First-principles data

Crystal & Symmetry & Functional & Result \\
\hline
PrIr2Ge2 & P4/nmm & DFT-r2SCAN & unscreened plasma energy of free electrons 3.94 eV; least unscreened plasma energy over polarisations 2.09 eV; lowest plasmon 17.72 eV; sunlight absorbed by an opaque piece 45 %; daylight through a 10 nm film 28 %; width of hyperbolic range 0.00 eV \\
Ag$_{4}$TiS$_{5}$ & I4, no. 79 & DFT-r2SCAN & hole mass (in the ab plane) 0.42 m_e; hole mass (along c) 2.7 m_e \\